crystal & case & method & remark & ¹⁹⁷Au isotropic hyperfine coupling constant [MHz] & ¹⁹⁷Au anisotropic hyperfine coupling b (A∥ = a + 2b) [MHz] \\
\hline
Si & gold–germanium defect pair (Au_Si–Ge_Si), charge 0, spin 3/2, about C3v symmetry, nucleus: Au with 3 Si at 2.42 Å and 1 Ge at 2.52 Å, part of the defect and with the most spin & PBEsol on HSE06 geometries & transition-metal guests' couplings missed their lab check; the ground state is unsure; the orbital term is left out, and may be large & -15.1 & -0.56 \\
GaP (gallium phosphide) & gold dopant on a gallium site (Au_Ga), charge +1, spin 3/2, about Td symmetry, nucleus: Au with 4 P at 2.42 Å, part of the defect and with the most spin & PBEsol on HSE06 geometries & transition-metal guests' couplings missed their lab check; the ground state is unsure; a mean over unlike nuclei or directions; not a gapped ground state in this method; the orbital term is left out, and may be large & -22.3 & 0.00 \\
AlN (aluminum nitride) & gold dopant on an aluminum site (Au_Al), charge 0, spin 1, about C1 symmetry, nucleus: Au with 4 N at 2.11 to 2.18 Å, part of the defect and with the most spin & r²SCAN on HSE06 geometries & transition-metal guests' couplings missed their lab check; the orbital term is left out, and may be large & -77.3 & -5.91 \\